Calculated properties

* amorphous indium gallium oxide with an atomic In:Ga ratio of 1:1, O atom (bonded to 2 In and 1 Ga; to 3 In and 1 Ga without the defect; 2.94 Å from the defect) at interstitial H (charge -1; as a hydroxyl; nearest metals Ga at 2.3 Å, Ga at 2.6 Å, In at 2.6 Å, Ga at 2.7 Å and In at 2.7 Å): HSE06 on r2SCAN geometries (remark: such values missed their lab check; a learned potential made the glass; metals trap two of the electrons, and in HSE06 such forms are almost never as stable as charge +1; includes a lasting rearrangement of the glass) C_Q(¹⁷O) 4.15 MHz
* amorphous gallium zinc oxide with an atomic Ga:Zn ratio of 1:1, O atom (bonded to 2 Ga and 1 Zn; 2.92 Å from the defect) at an O vacancy (charge 0; the missing O was bonded to 3 Ga; nearest metals Ga at 1.5 Å, Ga at 1.9 Å, Ga at 2.1 Å, Zn at 3.2 Å and Zn at 3.6 Å): LAK on r2SCAN geometries (remark: such values missed their lab check; a learned potential made the glass; includes a lasting rearrangement of the glass) C_Q(¹⁷O) 4.94 MHz
* amorphous gallium zinc oxide with an atomic Ga:Zn ratio of 5:1, O atom (neighbours Ga at 1.94 Å (which has 3 O), Zn at 2.01 Å (4 O), Ga at 2.03 Å (4 O), Ga at 2.05 Å (5 O); 2.3 Å from the defect) at an O vacancy (charge 0; the missing O was bonded to 3 Ga; nearest metals Ga at 1.5 Å, Ga at 1.6 Å, Ga at 2.1 Å, Ga at 3.6 Å and Ga at 3.7 Å): HSE06 on r2SCAN geometries (remark: such values missed their lab check; a learned potential made the glass; the sign means little, as η is near 1) C_Q(¹⁷O) -2.02 MHz, asymmetry η$_{Q}$ of the quadrupole coupling tensor 0.79
* amorphous multicomponent oxide with In, Ga and Zn cations in a mole ratio of 1:4:1, O atom (bonded to 2 In and 2 Ga at 1.89 to 2.55 Å), non-defective cell, melt-quench realization 3: r2SCAN meta-GGA (remark: such values missed their lab check; a learned potential made the glass) C_Q(¹⁷O) -3.23 MHz, asymmetry η$_{Q}$ of the quadrupole coupling tensor 0.44